Calculations on Ca4AuCu (I422) (biaxial ε_∥ = -2%, (001) plane) with SevenNet-0 (machine-learned potential) yield a cell volume per atom of 29 Å³ per atom.

With r2SCAN+D3(BJ), we obtain for SiAsS (P-1) (ε_[100] = -1.2%, uniaxial) a cell volume per atom of 23 Å³ per atom.

With r2SCAN+rVV10, we obtain for MgTiRuIr (F-43m) (biaxial ε_∥ = -1%, (111) plane) a cell volume per atom of 14 Å³ per atom.

Calculations on YCu2Ga2 (I4/mmm) with DFT-PBEsol yield a cell volume per atom of 17 Å³ per atom.